Task: estimate the vdW-DF2 result for a 2D form of rhombohedral scandium iodide ScI3 (R-3, #148) (1-layer slab).
Answer: electron affinity 4.39 eV

Task: estimate the AM05 result for a (010)-oriented surface of orthorhombic rubidium thallium bromide Rb2TlBr3 (Immm, #71) (10.1 Å thick layer).
Answer: electron affinity 1.33 eV

Task: estimate the SG4 result for a (100)-oriented surface of tetragonal SrCuSF (P4/nmm, #129) (13.6 Å thick layer).
Answer: electron affinity 2.11 eV

Q: What does HSE give for a neutral S-site vacancy (next to 1 Sn and 2 W) in a sheet of tin tungsten molybdenum sulfide SnWMoS6 (27-atom host supercell)?
A: The electron affinity is 4.83 eV.

Q: What does GGA-PBEsol give for a 2D form of palladium tin selenide PdSnSe4?
A: The electron affinity is 5.06 eV.

Task: estimate the HSE result for the (110) surface of MgBeSe2 (I-42d) (6.0 Å film).
Answer: electron affinity 3.14 eV

Q: What does HSE06+D3(BJ) give for a 2D form of monoclinic scandium tantalum oxide ScTaO4 (P2/m, #10) (2-layer slab)?
A: The electron affinity is 3.95 eV.

Task: estimate the SOGGA result for a (100)-oriented surface of monoclinic copper hafnium sulfide Cu2HfS3 (P2_1/m, #11) (6.0 Å thick layer).
Answer: electron affinity 4.06 eV

Task: estimate the LDA result for a (001)-oriented surface of baryte (BaSO4) (7.1 Å thick layer).
Answer: electron affinity 0.99 eV

Task: estimate the sX-LDA result for a 2D form of monoclinic ZrPtSSe3 (Cm, #8) (2-layer slab) (remark: doubtful).
Answer: electron affinity 5.13 eV

Task: estimate the r²SCAN result for the (100) surface of Mg2Zn3Se5 (I-4m2) (6.1 Å film).
Answer: electron affinity 3.50 eV

Q: What does GGA-PBEsol give for a (001)-oriented surface of monoclinic potassium sodium zinc selenide KNaZnSe2 (C2/c, #15) (10.8 Å thick layer)?
A: The electron affinity is 2.68 eV.